First-principles data

Calculations on BaGaOP in P3m1 with DFT-r2SCAN yield a single-axis rms displacement u$_{rms}$ (Ba, 298 K) of 0.114 Å, a single-axis rms displacement u$_{rms}$ (Ga, 298 K) of 0.094 Å, a single-axis rms displacement u$_{rms}$ (P, 298 K) of 0.093 Å and a single-axis rms displacement u$_{rms}$ (O, 298 K) of 0.112 Å.

With DFT-r2SCAN, we obtain for melilite-type Be$_{2}$GeO$_{7}$Pr$_{2}$ a root-mean-square displacement of oxygen along the c axis at 298 K of 0.072 Å and a u$_{rms}$ of O perpendicular to c at 298 K of 0.076 Å.

Calculations on hole transport in AuBaFSe in Cmme with HSE06 + spin-orbit coupling yield a thermopower at 900 K for a doping level of 1e+18 cm⁻³ of 566 μV K⁻¹, a thermopower at 900 K for a doping level of 1e+19 cm⁻³ of 368 μV K⁻¹, a thermopower at 900 K for a doping level of 1e+20 cm⁻³ of 176 μV K⁻¹ and a thermopower at 900 K for a doping level of 1e+21 cm⁻³ of 76 μV K⁻¹.

Calculations on B$_{2}$NiO$_{6}$Sn in R$\bar{3}$ (evaluated at temperature T = 300 K) with r²SCAN+U yield a median mean free path (MFP) of heat-conducting phonons of 66 nm, a median heat-carrier speed of 4.0 km s⁻¹ and a median lifetime of the phonons responsible for heat conduction of 15 ps.

Calculations on hole transport in Ag$_{2}$GeMgSe$_{4}$ in I$\bar{4}$ with r²SCAN + spin-orbit coupling (remark: The undoped crystal's own electrons and holes change the coefficient by 10 μV/K or more up to 10¹⁸ per cm³ at 900 K, and the second set's often at heavier doping and lower temperature too. Those values hang on the gap, and on giving electrons and holes the same relaxation time. r2SCAN usually makes a gap too narrow. HSE06 gives these bands a gap of 1.54 eV) yield a thermopower at 900 K for a doping level of 1e+18 cm⁻³ of 597 μV K⁻¹, a thermopower at 900 K for a doping level of 1e+19 cm⁻³ of 555 μV K⁻¹, a thermopower at 900 K for a doping level of 1e+20 cm⁻³ of 361 μV K⁻¹ and a thermopower at 900 K for a doping level of 1e+21 cm⁻³ of 181 μV K⁻¹.

With HSE06 + spin-orbit coupling, we obtain for hole transport in Mg$_{6}$O$_{8}$Zr in Fm$\bar{3}$m a highest power factor normalised by the relaxation time at room temperature of 36 ×10¹⁰ W/(m K² s), a highest power factor normalised by the relaxation time at 600 K of 49 ×10¹⁰ W/(m K² s) and a highest power factor normalised by the relaxation time at 900 K of 51 ×10¹⁰ W/(m K² s).

With DFT-r2SCAN, we obtain for Lu2O3 in R-3c (at 300 K) a lattice thermal conductivity κ$_{L}$ of 15 W/m·K, a phonon thermal conductivity of the isotopically pure crystal of 15 W/m·K, a lattice thermal conductivity κ$_{L}$ for 100 nm grains of 7.0 W/m·K, a lattice thermal diffusivity of 6.1 mm²/s, a volumetric specific heat at constant volume of 2.49 MJ/(m³ K) and a heat-capacity-weighted anharmonic linewidth-to-frequency ratio in percent of 1.7. In experiments on Lu2O3 (Ia-3), the thermal conductivity is 12.6 W/(m K) (single crystal, undoped).

With r²SCAN+rVV10, we obtain for antiperovskite OSnSr$_{3}$ a mean on-site interatomic force constant (IFC) for Sr of 76 N/m, a mean on-site interatomic force constant (IFC) for Sn of 60 N/m and a mean on-site interatomic force constant (IFC) for O of 85 N/m.

Calculations on ordered Mg$_{0.5}$Zn$_{0.5}$O in Pna2$_{1}$ (evaluated at temperature T = 600 K) with DFT-r2SCAN yield an intragrain lattice thermal conductivity along a for a grain size of 100 nm of 6.3 W/m·K, a κ$_{L}$ along b in a single 100 nm grain of 6.2 W/m·K and a lattice thermal conductivity κ$_{L}$ of an individual 100 nm crystallite along the c axis of 8.1 W/m·K.

With HSE06 + spin-orbit coupling, we obtain for electron transport in Mg$_{2}$MoO$_{6}$Zn in R3 a thermopower at room temperature for a doping level of 1e+18 cm⁻³ of -753 μV K⁻¹, a thermopower at room temperature for a doping level of 1e+19 cm⁻³ of -555 μV K⁻¹, a thermopower at room temperature for a doping level of 1e+20 cm⁻³ of -358 μV K⁻¹ and a thermopower at room temperature for a doping level of 1e+21 cm⁻³ of -174 μV K⁻¹.

With r²SCAN + spin-orbit coupling, we obtain for holes in Ba2TiSe2S2 in I4/mmm (remark: The undoped crystal's own electrons and holes change the coefficient by 10 μV/K or more up to 10²⁰ per cm³ at 300 K, up to 10²⁰ at 600 K and up to 10²¹ at 900 K, and the second set's often at heavier doping and lower temperature too. Those values, of which some even have their sign reversed, hang on the gap, and on giving electrons and holes the same relaxation time. r2SCAN can close a real gap. HSE06 gives these bands a gap of 0.36 eV) a thermopower at room temperature for a doping level of 1e+18 cm⁻³ of -65 μV K⁻¹, a thermopower at room temperature for a doping level of 1e+19 cm⁻³ of -37 μV K⁻¹, a thermopower at room temperature for a doping level of 1e+20 cm⁻³ of 98 μV K⁻¹ and a thermopower at room temperature for a doping level of 1e+21 cm⁻³ of 78 μV K⁻¹.

With HSE06 + spin-orbit coupling, we obtain for CdInSSb in R3m a σ$_{aa}$/τ at zero doping and T = 300 K of 0.35 ×10¹⁸ per Ω m s, a σ$_{aa}$/τ at zero doping and T = 600 K of 1.3 ×10¹⁸ per Ω m s, a σ$_{aa}$/τ at zero doping and T = 900 K of 2.5 ×10¹⁸ per Ω m s, an intrinsic c-axis conductivity normalised by the relaxation time τ at room temperature of 0.14 ×10¹⁸ per Ω m s, an intrinsic c-axis conductivity normalised by the relaxation time τ at 600 K of 0.64 ×10¹⁸ per Ω m s and an intrinsic c-axis conductivity normalised by the relaxation time τ at 900 K of 1.5 ×10¹⁸ per Ω m s.

Calculations on GdCu3Fe4O12 in Im-3 with r²SCAN+U and HSE06 yield an ω$_{LO}$,max of 653 1/cm.

Calculations on Ga$_{2}$MgNi in Cmcm with DFT-r2SCAN yield a superconducting critical temperature T$_{c}$ at μ* = 0.10 of 0.25 K and a superconducting critical temperature T$_{c}$ at μ* = 0.16 of 0.00 K.

Calculations on Ni2In-type CaH2 in P63/mmc with HSE06 + spin-orbit coupling yield a σ$_{aa}$/τ at zero doping and T = 900 K of 0.0010 ×10¹⁸ per Ω m s and an intrinsic c-axis conductivity normalised by the relaxation time τ at 900 K of 0.00040 ×10¹⁸ per Ω m s.

Calculations on hole transport in beta-O$_{4}$SiTh with r²SCAN + spin-orbit coupling yield a thermopower at room temperature for a doping level of 1e+18 cm⁻³ of 632 μV K⁻¹, a thermopower at room temperature for a doping level of 1e+19 cm⁻³ of 434 μV K⁻¹, a thermopower at room temperature for a doping level of 1e+20 cm⁻³ of 241 μV K⁻¹ and a thermopower at room temperature for a doping level of 1e+21 cm⁻³ of 77 μV K⁻¹.

With r²SCAN+rVV10, we obtain for AlSe in P$\bar{6}$m2 a mean on-site interatomic force constant (IFC) for Al of 154 N/m and a mean on-site interatomic force constant (IFC) for Se of 134 N/m.

With r²SCAN + spin-orbit coupling, we obtain for Bi$_{3}$In$_{3}$S$_{8}$ in R$\bar{3}$m (remark: The undoped crystal's own electrons and holes change the coefficient by 10 μV/K or more up to 10²¹ per cm³ at 300 K, up to 10²¹ at 600 K and up to 10²¹ at 900 K, and the second set's often at heavier doping and lower temperature too. Those values, of which some even have their sign reversed, hang on the overlap, and on giving electrons and holes the same relaxation time. r2SCAN can close a real gap. HSE06 gives these bands no gap) a Seebeck coefficient S of the undoped material at room temperature of -3 μV K⁻¹, a Seebeck coefficient S of the undoped material at 600 K of -4 μV K⁻¹ and a Seebeck coefficient S of the undoped material at 900 K of -6 μV K⁻¹.

With DFT-r2SCAN, we obtain for NaNiH3 in Pm-3m an energy above hull (E$_{hull}$) of 0.0 meV per atom, a cohesive energy of 2.78 eV atom⁻¹ and a density ρ of 3.60 g/cm3.

Calculations on Zn2BeO3 in Imm2 with DFT-r2SCAN yield an elastic stiffness constant C$_{11}$ of 246 GPa, an elastic stiffness constant C$_{12}$ of 76.0 GPa, an elastic stiffness constant C$_{13}$ of 131 GPa, an elastic stiffness constant C$_{22}$ of 311 GPa, an elastic stiffness constant C$_{23}$ of 159 GPa and an elastic stiffness constant C$_{33}$ of 236 GPa.

Calculations on holes in Zr2SeS3 in Pmn21 with HSE06 + spin-orbit coupling yield a highest power factor normalised by the relaxation time at room temperature of 10 ×10¹⁰ W/(m K² s), a highest power factor normalised by the relaxation time at 600 K of 27 ×10¹⁰ W/(m K² s) and a highest power factor normalised by the relaxation time at 900 K of 44 ×10¹⁰ W/(m K² s).

With DFT-r2SCAN, we obtain for ZnScInS4 in Imma a vibrational contribution to the free energy at 50 K of 38 meV per atom, a vibrational contribution to the free energy at 100 K of 35 meV per atom, a vibrational contribution to the free energy at 200 K of 19 meV per atom, a vibrational contribution to the free energy at 298 K of -7 meV per atom, a vibrational contribution to the free energy at 600 K of -128 meV per atom and a vibrational contribution to the free energy at 1000 K of -347 meV per atom.

Calculations on the vanadium 2p3/2 core state in brannerite-type MgO$_{6}$V$_{2}$ with DFT-HSE06 yield a binding energy with respect to the top of the valence band of 514.17 eV.

Calculations on AsCdPSn in I2$_{1}$2$_{1}$2$_{1}$ (evaluated at temperature T = 600 K) with r²SCAN+rVV10 yield a frequency at 50% cumulative lattice thermal conductivity for 100 nm grains of 41 1/cm and a frequency at 90% cumulative lattice thermal conductivity for 100 nm grains of 105 1/cm.

Calculations on F$_{6}$InVZn in C2 with DFT-HSE06 yield an ion-clamped dielectric constant of 2.55, an index of refraction of 1.60, a birefringence magnitude of 0.017, a normal-incidence reflectance below the band gap of 0.053 and an optical polarizability of 11.9 Å³ per formula unit.

Calculations on CuPbTb in P6$_{3}$mc with DFT-HSE06 yield a relaxation-time-normalized electrical conductivity of the undoped crystal at room temperature of 96 ×10¹⁸ per Ω m s, a relaxation-time-normalized electrical conductivity of the undoped crystal at 600 K of 96 ×10¹⁸ per Ω m s and a relaxation-time-normalized electrical conductivity of the undoped crystal at 900 K of 97 ×10¹⁸ per Ω m s.

With DFT-r2SCAN, we obtain for Ba$_{3}$CaO$_{6}$Sr$_{2}$ in C2/m (evaluated at temperature T = 300 K) a phonon frequency at which cumulative κ$_{lat}$ reaches 50% of the total of 55 1/cm and a phonon frequency at which cumulative κ$_{lat}$ reaches 90% of the total of 245 1/cm.

Calculations on GeInS$_{3}$ in C2/m (evaluated at temperature T = 600 K) with r²SCAN+rVV10 yield a lattice thermal conductivity κ$_{L}$ of 1.3 W/m·K, a phonon thermal conductivity of the isotopically pure crystal of 1.3 W/m·K, a lattice thermal conductivity κ$_{L}$ for 100 nm grains of 1.1 W/m·K, a lattice thermal diffusivity of 0.71 mm²/s, a volumetric specific heat at constant volume of 1.78 MJ/(m³ K) and a heat-capacity-weighted anharmonic linewidth-to-frequency ratio in percent of 5.8.

Calculations on FMo$_{2}$O$_{7}$Sc in P2/c with DFT-r2SCAN yield a frequency ω of the strongest infrared-active mode of 550 1/cm, an intensity of the strongest infrared line of 3140 km/mol, a total infrared absorption intensity of 13400 km/mol and an ω$_{LO}$,max of 999 1/cm.

Calculations on Cu$_{4}$Hf$_{3}$Si$_{2}$ in P$\bar{6}$2m with DFT-r2SCAN yield a superconducting critical temperature T$_{c}$ at μ* = 0.10 of 0.00 K and a superconducting critical temperature T$_{c}$ at μ* = 0.16 of 0.00 K.

Calculations on hole transport in As$_{6}$Pt$_{4}$Sr in C2/c with HSE06 + spin-orbit coupling yield a thermopower at room temperature for a doping level of 1e+18 cm⁻³ of 477 μV K⁻¹, a thermopower at room temperature for a doping level of 1e+19 cm⁻³ of 287 μV K⁻¹, a thermopower at room temperature for a doping level of 1e+20 cm⁻³ of 143 μV K⁻¹ and a thermopower at room temperature for a doping level of 1e+21 cm⁻³ of 33 μV K⁻¹.

Calculations on Na3PS4 in I-43m with DFT-r2SCAN yield a frequency ω of the strongest infrared-active mode of 523 1/cm, an intensity of the strongest infrared line of 1325 km/mol, a total infrared absorption intensity of 2267 km/mol and an ω$_{LO}$,max of 557 1/cm.